At the r2SCAN with HSE06's shift level, Si₀.₆₁Ca₀.₃₄Al₀.₀₅O₀.₉₇₇N₀.₄₃₉ glass (remark: a learned potential made the glass) shows a calculated Tauc gap of 5.32 eV and a refractive index at 633 nm of 1.749.